Computed values

## unsupported 6-cation-layer (111) slab cleaved from ferroelectric o-ZrO2 (Pca21), P along c, 1 × (+OH⁻ positive face, +H⁺ negative face), 2 Gd-for-Zr substitution and 1 V_O per 46 Å² surface cell, dopants in the first cation layer at the P-tail face
r²SCAN on r²SCAN+rVV10 geometries results
remark: not checked against measurements; includes a lasting rearrangement of the host
ΔE_sol (host + bixbyite Gd2O3 → doped host + monoclinic ZrO2): -0.465 eV per Gd

## amorphous HfO2 with 6.7 OH per nm², band of the symmetric Hf-O stretch of OH bonded to two Hf (mixed with the Hf-O stretch of OH bonded to Hf; one mode per cell) at the reacting site before the step O-H* + HfCl4 → O-HfCl3* + HCl, 1.2 nm² cell
DFT-PBEsol results
remark: such values missed their lab check in r2SCAN+rVV10; one small patch, and a learned potential made the glass; less sure, as it couples to atoms that were held
harmonic normal-mode frequency: 511 1/cm

## amorphous mixed oxide of indium, gallium and zinc in the atomic proportions 3:2:1, In atom (bonded to 6 O; 3.44 Å from the defect) at an O vacancy holding two H (charge 0; as two H on metals; the missing O was bonded to 2 In and 2 Ga; nearest metals Ga at 1.6 Å, Ga at 1.9 Å, In at 2.9 Å, In at 3.4 Å and In at 3.5 Å)
HSE06 on r²SCAN geometries results
remark: such values missed their lab check, which had only other elements; a learned potential made the glass; includes a lasting rearrangement of the glass
C_Q(¹¹⁵In): -121 MHz

## 3-atom Co cluster on bare CoSi2(111), ending in a Si-Co-Si trilayer, best structure from the search, no reaction with the substrate
r²SCAN+rVV10 results
remark: this method missed its lab check; the flat form isn't level; the reference is hcp Co, though this method puts fcc lower
formation energy per atom relative to the bulk metal: -0.04 eV

## clean (10-10) surface of GaN, reaction AsH3(g) → AsH2* + H* (dissociative adsorption; AsH2 goes to the Ga atom and H to the N atom) at two top atoms that face each other across a trough (bare Ga and bare N), 1.32 nm² surface cell
r²SCAN+rVV10 results
d(As–Ga) at the TS (bond formed): 2.53 Å
d(H–N) at the TS (bond formed): 1.79 Å
TS bond length of the As–H bond that is cleaved: 1.56 Å
lower bound on the size of the imaginary frequency along the reaction coordinate at the TS: 397 1/cm

## hydroxylated alpha-Al2O3 (0001) carrying 15.3 × 10¹⁴ bridging OH/cm², band of the C-C stretch of CH bonded to two C and Ru (mixed with the bend of CH bonded to two C and Ru; the lower in wavenumber of 2 such; 2 modes per cell) at the reacting site after the step O-H* + Ru(EtCp)2 → O-Ru(EtCp)* + EtCpH, cell area 1.4 nm²
r²SCAN+rVV10 results
remark: such values missed their lab check in r2SCAN+rVV10; the product may have lower forms
intensity-weighted mean harmonic frequency: 1387 1/cm
harmonic frequency with H replaced by D: 1319 1/cm

## La-doped zinc-blende Zn0.67Mg0.33O (12.5% of cation sites) with 6.25% compensating cation vacancies, no applied stress, one SQS realization with cell contents Zn23Mg16La6O48
r²SCAN+rVV10 results
remark: not checked against measurements
lattice parameter a: 4.616 Å

## gas-phase dissociative electron attachment e⁻ + TeMePh → TeMe + Ph⁻
ωB97M-V//ωB97X-D3(BJ) results
remark: not checked against measurements
thermodynamic threshold energy at 0 K: 1.51 eV

## HfZrO4 (space group Cmmm), Ba on Hf's site
DFT-r2SCAN results
remark: this charge state isn't settled
local magnetic moment on the Ba atom in charge state +1, within its PAW sphere: 0.00 Bohr magnetons

## gaseous RhH(CH2CHCH2)(GeH3)(CO)
ωB97X-D3(BJ) results
permanent dipole moment: 2.04 D

## α-cristobalite SiO2(101) with a single-silanol density of 4.9 nm⁻², band of the symmetric C-H stretch of CH3 bonded to N (4 modes per cell) at the reacting site after the step O-SiMe3* + SiH(NMe2)3 → O-SiH(NMe2)2* + SiMe3(NMe2) (earlier: SiMe3(NMe2) binds at O-H and loses NMe2 as HNMe2), cell area 1.6 nm²
rev-vdW-DF2 results
remark: not checked against measurements; the product may have lower forms
infrared intensity per cell for polarization perpendicular to the surface: 60 km/mol

## gas-phase protolysis MoH2Cp2 + H2O2 → MoH(OOH)Cp2 + H2
ωB97X-D3(BJ) results
d(Mo-H) for the reacting bond of reactant 1: 1.67 Å
MBO of the reacting Mo–H bond in reactant 1: 0.84
Mo partial charge in the first reactant (Hirshfeld scheme): 0.35 e
reacting H-O bond distance in reactant 2: 0.97 Å
BO_Mayer(H–O) of the reacting bond in reactant 2: 0.98

## reaction Ru(chd)(CO)3* + O* → Ru(CO)3* + cyclo[CH(O)CH2CH2CHCHCH]* on Ru(10-15), chd: 1,3-cyclohexadiene
r²SCAN+rVV10//rev-vdW-DF2 results
remark: this method puts whole depositions too far uphill
ΔE_r (each adsorbed species calculated separately): -0.04 eV

## cubic BP (space group F-43m)
DFT-r2SCAN results
QTAIM atomic charge of P surrounded by 4 B: -0.68 e
QTAIM atomic charge of B surrounded by 4 P: 0.68 e

## the aqueous cleavage of the Si-N bond of Si(NHSiH3)2(NH2)-NHSiH3 (a cluster model of silicon nitride) by HF with HCl, 3 further explicit waters, etchant at 1 mol/L, its parts already together, associative path
PBE0-D3(BJ)/SMD//B3LYP-D4 results
remark: this method missed its lab check; ωB97M-V's Si-N barriers are far below those from measured etch rates
Gibbs free energy barrier at 25 °C (largest rise from the reactants or any preceding minimum): 31.2 kJ mol⁻¹
log10 k (Eyring, per bond, k in s⁻¹, 25 °C, 1 M preassociated etchant): 7.3

## XeF2 adsorbed on Si(100)-(2×1), with one NH2 and one H on each dimer, and every NH2 on the same side of the row, coverage 0.85 per nm², intact
rev-vdW-DF2//r²SCAN+rVV10 results
remark: not checked against measurements; at best metastable, as a reacted form is lower in r2SCAN+rVV10
adsorption energy, negative when adsorption is favourable: -0.28 eV

## trigonal Pd2Al3 (space group P-3m1), unsupported 0.8-nm-thick nanosheet with (10-10) faces, made, 7 atomic planes, top and bottom surfaces terminated by aluminum
PBEsol + non-self-consistent spin-orbit coupling on rescaled r²SCAN geometries results
electronic density of states at the Fermi energy, N(E_F): 0.245 states/(eV atom)

## entrance-channel complex of the protolysis RhCl3(g) + CH3CH(CH3)OH(g) → Rh(CH3CH(CH3)O)Cl2(g) + HCl(g), 2S+1 = 1
PW6B95-D3(BJ)//ωB97X-D3(BJ) results
remark: not checked against measurements; a ground state's spin is unsure
H(298 K) − ΣH(free reactants, 298 K): -108.2 kJ mol⁻¹

## porous methylated silica glass (SiCOH) containing two CH3 groups per three Si (modeled by Si27C18O45H54), reaction Si-CH3 + HBr → Si-Br + CH4 of one molecule with one Si-CH3 bond, 1.84 Å bond selected for a low-energy activated complex, first shell of 3 O and 1 C for the attacked Si, 3 H and 1 Si for the leaving C, Si–C–neighbor angles 111°, 111°, 111°
rev-vdW-DF2 on r²SCAN+rVV10 geometries results
remark: not checked against measurements; the glass is a bond-switching model
energy of the unreacted molecule adjacent to the bond vs. the isolated molecule and guest-free glass: -0.40 eV

## amorphous InGaO_x (In/Ga = 2/1), O atom (bonded to 1 In and 2 Ga; 3.01 Å from the defect) at interstitial H (charge -1; as a hydroxyl; nearest metals Ga at 2.4 Å, In at 2.7 Å, In at 2.8 Å, Ga at 2.8 Å and In at 3.0 Å)
HSE06 on r²SCAN geometries results
remark: such values missed their lab check; a learned potential made the glass; it may ionize in a larger cell; metals trap two of the electrons, and in HSE06 such forms are almost never as stable as charge +1
nuclear quadrupole coupling constant C_Q of ¹⁷O: 5.35 MHz

## reaction Ir(C2H4)2(Cp)* + H* → Ir(C2H4)2* + CpH* on Ir(211) precovered with 5.5 H per nm², surface cell area 1.82 nm²
harmonic transition-state theory on rev-vdW-DF2 results
remark: this method missed its lab check on clean surfaces' barriers; an adsorbate's ring lies on the surface, and has nearly left its metal; an earlier saddle may be higher; may be too fast, as any rise to the separated fragments isn't counted
log10 of the site-normalized forward rate constant in s⁻¹ at unit coverages, 200 °C: 5.8
log10 of the site-normalized forward rate constant in s⁻¹ at unit coverages, 300 °C: 7.1
log10 of the site-normalized forward rate constant in s⁻¹ at unit coverages, 400 °C: 8.0

## unsaturated bond on a Si atom bonded to three other Si atoms, close to the interface of HfSiO4 on Si(001), 0.6 Å into the Si from interface 1, the upper (001) face of Si against HfSiO4, total charge +1, reaction: Si-H → bare Si + H in a nearby bond
DFT-HSE06 results
remark: one path at one site in one model; this method missed its lab check
reverse reaction barrier: 0.93 eV

## H_i in a-In-Si-O (In:Si = 5:1)
DFT-r2SCAN results
remark: a learned potential made the glass; not checked against measurements; leaves out levels buried in the valence band; some of its traps are shallow in r2SCAN, and may ionise in a larger cell
std. dev. over sites of the occupied Kohn-Sham defect eigenvalue, charge -1, hydroxyl adjacent to two trapped electrons: 0.30 eV

## cubic RhAl (space group Pm-3m), Ge replacing Al, rich limits from the elemental reference phases or the onset of spontaneous vacancy formation, neglecting secondary compound phases
RPBE on r²SCAN geometries results
remark: not checked against measurements
defect formation energy of dissolved Ge, Rh-rich chemical potentials, bulk Ge reference: -0.10 eV
defect formation energy of dissolved Ge, Al-rich chemical potentials, bulk Ge reference: 1.48 eV

## one Ga-for-Sc substitution 2.6 Å deep in ScSi(010) with Sc termination, axes c < a < b
RPBE on rescaled rev-vdW-DF2 geometries results
remark: the same calculation in rev-vdW-DF2 missed its lab check on pure metals; run without spin, though it may be magnetic; reference state: run without spin, though it may be magnetic
E_seg (vs. equivalent site 4.8 Å deep, negative when this site is preferred): -0.09 eV

## SiH2I2 adsorbed on Si-terminated tetragonal MoSi2(112) precovered with 3.6 (Cp) per nm², surface cell area 1.65 nm²
rev-vdW-DF2 results
remark: the search may have missed a lower arrangement of the layer
maximum I-Si bond length within the adsorbate: 2.46 Å
adsorbate Si–H bond length: 1.49 Å

## single Cr adatom at a close-packed step on vicinal Ni(100)
r²SCAN+rVV10 results
remark: this method missed its lab check on metal adatoms
step-foot adsorption energy, E_ads = E(slab+atom) − E(slab) − E(atom): -3.425 eV

## Si(001)–HfO2 interface, Si atom (bonded to 1 B at 2.04 Å and 3 Si at 2.35 to 2.37 Å; bonded to the added B; 1.8 Å into the Si from the interface) at a Si dangling bond (backed by two Si and one O) with B in place of the Si (charge 0; 1.1 Å into the Si from the interface) in a stack
DFT-HSE06 results
remark: one small model of the interface
net charge on Si from ground-state IAO population analysis: -0.01 e

## RuCl2(CO)2 + CH4 → RuH(CH3)Cl2(CO)2 (gas phase, oxidative addition)
PBE0-D3(BJ)//ωB97X-D3(BJ) results
remark: the same calculation in ωB97M-V missed its lab check on activation energies; a lower saddle may exist
singlet TS enthalpy at 298 K with respect to the isolated reactants (step 2 of 2): 124.4 kJ mol⁻¹

## Os2Al3 (space group I4/mmm), free-standing 1.88 nm thick (101) film, 31 atomic layers, both faces Al-terminated and cut 0.59 Å above the next Al layer, 300 K, current along [1-1-1]
PBEsol on rescaled r²SCAN geometries results
remark: not checked against measurements; functionals differ widely on its moments
Sharvin conductance per unit width with E_F shifted by -0.2 eV: 6.22 G₀/nm
Sharvin conductance per unit width with E_F shifted by -0.1 eV: 6.36 G₀/nm
Sharvin conductance per unit width with E_F shifted by +0.1 eV: 4.93 G₀/nm
Sharvin conductance per unit width with E_F shifted by +0.2 eV: 4.46 G₀/nm

## argutite (GeO2), Cd replacing Ge
DFT-HSE06 results
emission linewidth at 300 K for electron capture by the -1 charge state: 0.59 eV

## ZnEt2 adsorbed on bare diamond(100), with symmetric dimers (2×1), coverage 0.99 × 10¹⁴ cm⁻², molecular state
r²SCAN+rVV10 results
remark: a lower magnetic state wasn't used; at best metastable, as a reacted form is lower in r2SCAN+rVV10
surface preparation energy (distortion to the adsorption geometry): 0.30 eV
adsorbate preparation energy: 1.52 eV
ΔE_int of the deformed adsorbate and slab: -3.14 eV
E_c^nl contribution to E_ads: -0.51 eV